Q: What does DFT (PBE) give for Ba2PrBiO6 (P21/c)?
A: The volume is 17.3 Å³/atom.